| Crystal | Symmetry | Functional | Width of the hyperbolic region [eV] | Mean ε2 over 800–2500 nm (interband only, no Drude term) |
|---|---|---|---|---|
| Hf5Rh4Pd | P4/mmm | DFT-r2SCAN | 0.00 | 30 |
| CuMnLa<sub>2</sub>As<sub>2</sub>O<sub>2</sub> | #115 | DFT-r2SCAN | 0.24 | 2.8 |
| Rh<sub>2</sub>RuV | #123 | DFT-r2SCAN | 0.00 | 63 |
| SrNi2In5 | Immm | DFT-r2SCAN | 0.00 | 40 |
| DyRhIn5 | P4/mmm | DFT-r2SCAN | 0.00 | 29 |
| Cu6Zn3Ga2 | C2/m | DFT-r2SCAN | 0.00 | 57 |
| SrCa2ScSe4 | P2/m | r2SCAN+rVV10 | 0.18 | 1.2 |
| Y3Rh2PtZn3 | P-62m | DFT-r2SCAN | 0.00 | 44 |